Calculated properties

| Compound | Symmetry | System | Theory | Remark | Result | experiment |
|---|---|---|---|---|---|---|
| W5Ge3 | P63/mcm | - | PBE | - | density of states within about 0.4 eV of the Fermi energy 0.684 states/eV per atom | - |
| NbWMo2Se8 | P-6m2, hexagonal | neutral antisite tungsten on the selenium sublattice (site 4 of 4), 36-site supercell | rev-vdW-DF2 | - | density of states within about 0.4 eV of the Fermi energy 0.364 states/eV per atom | - |
| HfWO5 | Pm, monoclinic | - | PW91 | doubtful: the average over energy may be far from the value at the Fermi level itself, and can even change the other way | density of states within about 0.4 eV of the Fermi energy 0.037 states/eV per atom | - |
| C1b MnPtSb | - | - | PBEsol | - | density of states within about 0.4 eV of the Fermi energy 0.296 states/eV per atom; spin polarisation near the Fermi level 72.16 %; maximum atom-resolved spin moment 3.786 Bohr magnetons | ordered moment = 4.02 μB (half-Heusler, for Mn, spin moment only, XMCD sum rules) |
| PbSnSe2Te | R3m | - | LDA | - | density of states within about 0.4 eV of the Fermi energy 0.485 states/eV per atom | - |
| NbMoTe4 | P-6m2, hexagonal | neutral interstitial molybdenum, 24-site supercell | r2SCAN+SOC | doubtful | density of states within about 0.4 eV of the Fermi energy 0.324 states/eV per atom | - |
| IrCu6Al | R-3m, rhombohedral | substitutional tin impurity at the aluminum site, 1 out of 4 | SCAN | - | density of states within about 0.4 eV of the Fermi energy 0.480 states/eV per atom | - |
| Ge3C | P-6m2 | - | LAK | - | density of states within about 0.4 eV of the Fermi energy 0.099 states/eV per atom | - |
| Sr2Cu6P5 | Fmmm, orthorhombic | substitutional chlorine impurity at the phosphorus site (site 3 of 3), 1 out of 10 | r2SCAN | - | density of states within about 0.4 eV of the Fermi energy 0.271 states/eV per atom | - |
| SnGe | Pm | P substituting for Ge (next to 2 Ge and 2 Sn), 12.5% P | PBEsol | - | density of states within about 0.4 eV of the Fermi energy 0.160 states/eV per atom | - |
| B2 MnV | - | - | TPSS | - | density of states within about 0.4 eV of the Fermi energy 0.462 states/eV per atom | - |
| InGaNAs | R3m, rhombohedral | - | r2SCAN | doubtful | density of states within about 0.4 eV of the Fermi energy 0.071 states/eV per atom | - |